| Crystal | Theory | Band offset VBM(film) − VBM(substrate) [eV] | Band offset CBM(film) − CBM(substrate) [eV] |
|---|---|---|---|
| Fm-3m CaS(100) on Cc Ga2Se3(010) | r²SCAN+rVV10 with HSE06 band edges | -1.10 | 0.243 |
| Pca21 HfO2(110) on Fm-3m Rb2SnCl6(110), fit 2 | r²SCAN+rVV10 with HSE06 band edges | 1.10 | 3.37 |